DFT results

1. BeO [P42/mnm], +2% uniaxial strain along [110], other dimensions held: PET-MAD-S 1.6 (machine-learned potential) (remark: without LO-TO splitting) highest zone-center phonon 981 cm⁻¹; vs experimental value: unstrained BeO (bromellite, P63mc): highest zone-centre phonon = 1097 cm⁻¹ (Raman)
2. Zr2PdGe [P4/mmm]: r2SCAN density of states within about 0.2 eV of the Fermi level 0.821 states/eV per atom, mean Fermi velocity 3.832 10⁵ m/s, Drude plasma energy (mean over directions) 4.822 eV, Drude plasma energy (in the basal plane) 5.341 eV, Drude plasma energy (along c) 3.566 eV, resistivity times mean free path, ρλ (mean over directions) 10.07 10⁻¹⁶ Ω m²
3. TiTaNbIr [F-43m, cubic], -1% biaxial strain in the (001) plane: PET-MAD-S 1.6 (machine-learned potential) (remark: without LO-TO splitting) highest zone-center phonon 240 cm⁻¹
4. Be2Zn4S2Te3Se [C2, monoclinic]: vdW-DF3-opt1 (remark: doubtful: it includes the strain energy of another functional's geometry) formation energy -0.58 eV per atom
5. CsRb2Ir3S6 [Cm, monoclinic]: LDA volume 20.4 Å³ per atom
6. Sn6Se2Te3S [C2, monoclinic]: r2SCAN+SOC (remark: doubtful: the cell and its end members may not have kept one structure) energy of mixing from Sn3SeTe2 and Sn3SeS2 in the Immm structure 3.790 meV/atom
7. SrNiRuGe2 [I-4m2, tetragonal], +3% biaxial strain in the (001) plane, other dimensions held: HSE06 density of states within about 0.2 eV of the Fermi level 0.294 states/eV per atom, energy relative to the unstrained cell 24.62 meV/atom, mean in-plane stress, positive in tension 6.541 GPa
8. ScCuIn [F-43m, cubic], on the lattice of ScZnIn: r2SCAN electron-phonon coupling constant λ 0.594, electrons' mean free path at 300 K 3.326 nm
9. Ba2InPO6 [Fm-3m, cubic]: TASK computed band gap 2.15 eV
10. Ga5AlN2P4 [P3m1, trigonal], on the lattice of Ga5AlN2As4: r2SCAN mean distance to the nearest neighbour 2.216 Å, mean distance from the P site to its 4 nearest neighbours 2.370 Å
11. BiSI [P3m1, trigonal]: rVV10 lowest optical phonon at the zone centre (negative if imaginary) 61.25 cm⁻¹
12. Mg2ZnN2 [I4/mmm, tetragonal], -1.2% biaxial strain in the (100) plane: SevenNet-l3i5+D3(BJ) (machine-learned potential) energy relative to the unstrained cell 3.378 meV/atom, mean in-plane stress, positive in tension -3.894 GPa
13. Zn4S3Se [I4/mmm, tetragonal]: r2SCAN density 5.374 g/cm³, mean distance to the nearest neighbour 2.529 Å, lattice constant a 5.132 Å, lattice constant c 10.25 Å, mean distance from the Zn site to its 6 nearest neighbours 2.565 Å
14. Ba2Bi2O2S3 [C2/m, monoclinic], -2.25% biaxial strain in the (100) plane, other dimensions held: optB88-vdW energy relative to the unstrained cell 8.626 meV/atom, mean in-plane stress, positive in tension -2.529 GPa
15. Na2AgCl3 [Immm, orthorhombic], +2% biaxial strain in the (001) plane, other dimensions held: PET-OMat-S+D3(BJ) (machine-learned potential) lowest optical phonon at the zone centre (negative if imaginary) 51.60 cm⁻¹
16. Na2CuPS4 [I-4, tetragonal]: r2SCAN static dielectric constant 13.1
17. HfScB4 [P6/mmm], 1 + 1 superlattice: r2SCAN+rVV10 volume 9.9 Å³ per atom
18. YSF [P-6m2, hexagonal]: DD-RSH-CAM computed band gap 3.22 eV
19. CaMg2La [Fm-3m, cubic]: HSE06 volume 31.6 Å³ per atom
20. PdPt3Ag [C2/c, monoclinic]: PBEsol lowest optical phonon at the zone centre (negative if imaginary) 67.92 cm⁻¹
21. Zn5S4Se [R3m]: PBEsol lowest optical phonon at the zone centre (negative if imaginary) 43.08 cm⁻¹
22. Cd3ZnS4 [P3m1]: PBEsol lowest optical phonon at the zone centre (negative if imaginary) 35.02 cm⁻¹, mean lattice thermal conductivity at 300 K 8.418 W/(m K), lattice thermal conductivity across the c axis at 300 K 8.601 W/(m K), lattice thermal conductivity along the c axis at 300 K 8.050 W/(m K), mean lattice thermal conductivity at 300 K with a single isotope of each element 8.753 W/(m K)
23. Ti2VSi2 [P4/mbm, tetragonal], +1% uniaxial strain along [110], other dimensions held: BEEF-vdW density of states within about 0.2 eV of the Fermi level 0.576 states/eV per atom, energy relative to the unstrained cell 1.387 meV/atom, uniaxial stress, positive in tension 3.116 GPa
24. NiWO4 [P2/c], +2% biaxial strain in the (001) plane, other dimensions held: r2SCAN+rVV10 (remark: not the ground state) magnetic moment 0.33 μB per atom
25. Na2PbSe2 [P-3m1]: r2SCANh computed band gap 2.22 eV
26. MgCN2 [P6_3/mmc, hexagonal], -2.4% uniaxial strain along [1-100]: PBEsol volume 10.7 Å³ per atom
27. SrNiH6 [R-3m, rhombohedral]: r2SCAN (remark: without LO-TO splitting) highest zone-center phonon 2057 cm⁻¹
28. Y3InS6 [R3]: MACE-MPA-0 (machine-learned potential) bulk modulus 67 GPa
29. Rb2MoH4Br2 [I4/mmm, tetragonal]: LDA magnetic moment 0.22 μB per atom
30. MnAlGe [I4mm, tetragonal]: r2SCAN (remark: without LO-TO splitting) highest zone-center phonon 410 cm⁻¹
31. BTaO4 [F-43m, cubic]: AM05 (remark: doubtful) hole mass (harmonic mean over directions) 1.881 m_e
32. CuNbAl2 [P4/mmm, tetragonal]: LDA volume 14.2 Å³ per atom